Simulation summary

formula	symmetry	case	functional	volume [Å³/atom]
BiTaSe4	C2/m	-	rev-vdW-DF2	26.2
intermetallic CrRhNi₂	F222	ε_biax = +2.4% in the (001) plane	MACE-MPA-0 (machine-learned potential)	12.3